Calculated properties

Task: estimate the PET-OMAD-S (machine-learned potential) result for TiSiC2 in P3m1 (uniaxially strained by +4.5% along [1-100], zero transverse strain).
Answer: energy relative to the unstrained cell 22.23 meV/atom and uniaxial stress, positive in tension 13.23 GPa

Task: estimate the PET-OMAD-S (machine-learned potential) result for ordered Ge0.5Si0.5O2 in P2_1/c (+0.5% uniaxial deformation along [010]).
Answer: energy relative to the unstrained cell 0.176 meV/atom and uniaxial stress, positive in tension 1.275 GPa

In the lab, BaZrO3 (Pm-3m) shows a = 4.19 Å.
Q: What does PBEsol give for cubic BZO in Pm-3m?
A: The mean distance to the nearest neighbour is 2.264 Å, the lattice constant a is 4.182 Å and the mean distance from the Zr site to its 6 nearest neighbours is 2.091 Å.

As measured, SrTiO3 (perovskite structure, Pm-3m) at ambient pressure has a transverse speed of sound of 4.78 km/s (polycrystal). As measured, SrTiO3 (perovskite, Pm-3m) has a longitudinal speed of sound of 8.03 km/s (isotropic aggregate value). As measured, SrTiO3 (perovskite, cubic, Pm-3m) at ambient pressure has a Debye temperature of 689.6 K (298 K, from elastic constants, Hill average of single-crystal constants, ultrasonic pulse).
Q: What does MACE-MPA-0 (machine-learned potential) give for cubic strontium titanium oxide in Pm-3m (P = 4.5 GPa)?
A: The longitudinal speed of sound in a polycrystal is 8.225 km/s, the transverse speed of sound in a polycrystal is 4.751 km/s and the elastic Debye temperature is 686.6 K.

Task: estimate the HSE06@PBE result for a nanosheet of ordered WSe0.5Te1.5.
Answer: theoretical band gap 1.69 eV

Q: What does r²SCAN give for Al3Cu2Ir in Fmm2 (P = 6 GPa)?
A: The lattice constant a is 4.561 Å, the lattice constant b is 8.218 Å, the lattice constant c is 8.457 Å, the density is 8.386 g/cm³, the mean distance to the nearest neighbour is 2.393 Å and the shortest distance from Cu to its first shell of neighbours is 2.281 Å.

Q: What does vdW-DF-cx give for AlPNAs in P-6m2?
A: The density of states within about 0.2 eV of the Fermi level is 0.700 states/eV per atom and the mean Fermi velocity is 3.092 10⁵ m/s.

Q: What does PBEsol give for K3Cl2Br in P-3m1?
A: The lowest optical phonon at the zone centre (negative if imaginary) is 90.83 cm⁻¹.

Task: estimate the PBE result for BAlP2 in P-4m2.
Answer: density 2.586 g/cm³, mean distance to the nearest neighbour 2.126 Å, lattice constant a 3.497 Å, lattice constant c 5.238 Å and mean distance from the B site to its 4 nearest neighbours 2.060 Å

Task: estimate the rev-vdW-DF2 result for Ta2Nb4C3 in P-3m1 (+1.5% uniaxial strain along [1-100]).
Answer: volume 14.1 Å³ per atom

Q: What does PBEsol give for GaLiCs2Br6 in P4/mmm (remark: doubtful: the gap is so narrow that the bands may be crossed or inverted)?
A: The theoretical smallest direct gap is 0.404 eV.

Task: estimate the PBE+D3(BJ) result for ordered Sn0.5Si0.5O2 in C222_1.
Answer: theoretical band gap 3.06 eV